InGaZnO₄ (amorphous), O atom (bonded to 3 In; 2.71 Å from the defect) at an O vacancy (charge 0; the missing O was bonded to 3 In and 1 Ga; nearest metals Ga at 1.8 Å, In at 2.0 Å, In at 2.3 Å, In at 2.6 Å and Ga at 3.6 Å) by r²SCAN (remark: such values missed their lab check; a learned potential made the glass; it may ionize in a larger cell) => nuclear quadrupole coupling constant C_Q of ¹⁷O 4.96 MHz, EFG asymmetry parameter η 0.48